| Formula | Case | Theory | Remark | Quadrupole coupling C_Q of ¹⁷O [MHz] | Field-gradient asymmetry η |
|---|---|---|---|---|---|
| amorphous InGaZnO4 with a low mass density of 5.24 g cm⁻³ | O atom (bonded to 2 Ga and 1 Zn; 3.48 Å from the defect) at interstitial H (charge +1; as a hydroxyl; nearest metals Ga at 2.4 Å, Zn at 2.5 Å, Ga at 2.7 Å, Ga at 3.4 Å and Zn at 3.5 Å) | r2SCAN | such values missed their lab check; a learned potential made the glass | 5.66 | 0.33 |